vacuum-separated ZrO₂ (011) slab containing 8 cation planes and constructed from the non-centrosymmetric orthorhombic structure (space group Pca2_1), spontaneous polarization along c, positive termination gains 2 F⁻ and negative termination has 2 O swapped for F, both per 38 Å² | r2SCAN+rVV10 (remark: not checked against measurements; it may have no barrier to the lower form; only metastable) | mean cation–F bond length for 2-coordinate F on the positively polarized surface: 2.22 Å | average Bader charge of 2-fold coordinated F on the positive polar surface: -0.79 e | mean cation–O bond length for 3-coordinate O on the positively polarized surface: 2.12 Å | average Bader charge of 3-fold coordinated O on the positive polar surface: -1.29 e
free-standing (110) slab of tetragonal (P42/nmc) Hf₀.₅Zr₀.₅O₂ with 2 cation layers, planes indexed in a 3.6 × 3.6 × 5.2 Å lattice, alternating hafnium and zirconium planes, 2 F replacing oxygen at each of 2 site(s) per 26 Å² per face | r2SCAN+rVV10 (remark: not checked against measurements; the film left that phase as it relaxed, and what it became depends on the search) | average surface M–F_2c bond length: 2.11 Å | mean net Bader charge of surface F coordinated to 2 metal atoms: -0.74 e | average surface M–O_3c bond length: 2.07 Å | mean net Bader charge of surface O coordinated to 3 metal atoms: -1.28 e
vacuum-separated HfO₂ (111) slab containing 8 cation planes and constructed from the non-centrosymmetric orthorhombic structure (space group Pca2_1), polar c axis, 4 O replaced with F (2 F per O) on each face of a 45 Å² surface cell | r2SCAN+rVV10 (remark: not checked against measurements) | mean bond length of F bound to 2 cations (inside the film): 2.13 Å | mean Bader charge of F bound to 2 cations (inside the film): -0.78 e